Computed values

Compound	System	Theory	Remark	Result
amorphous oxide of In and Ga in the atomic ratio 2:1	O atom (bonded to 3 In and 1 Ga; to 2 In and 1 Ga without the defect; 3.09 Å from the defect) at an O vacancy holding one H (charge +1; as H on metal; the missing O was bonded to 1 In and 2 Ga; nearest metals In at 1.6 Å, Ga at 1.9 Å, Ga at 3.2 Å, In at 3.2 Å and Ga at 3.3 Å)	r2SCAN	not checked against measurements; a learned potential made the glass; includes a lasting rearrangement of the glass; without the cell's charged background, about 0.2 eV higher per unit of positive charge; with the core hole its sign may differ	ΔEB(O 1s, initial state) with respect to the pristine-film O average 0.09 eV; initial-state oxygen 1s core-electron binding energy minus that of the same atom without the defect 0.05 eV
an O vacancy in amorphous In-Nb oxide (In:Nb = 5:1)	mean over 3 sites with 1 In + 1 Nb around the O site	HSE06	a learned potential made the glass; not checked against measurements; the RPA puts such levels lower in energy; single trapped electrons weren't searched, and may be lower in hybrids; some of its traps are shallow in r2SCAN, and may ionise in a larger cell; at some sites another trap is over 1 eV lower	(+2/0) charge transition level below the CBM -0.62 eV; (+2/0) charge transition level below the conduction band minimum, after any downhill hop in each charge state -0.88 eV